Calculated properties

Crystal & Space group & Case & Theory & Remark & Specific surface energy [J/m²] \\
\hline
KFeCl3 & Pnma & (001) slab, 21.3 Å thin film & LDA & doubtful: it includes the strain energy of another functional's geometry & 0.36 \\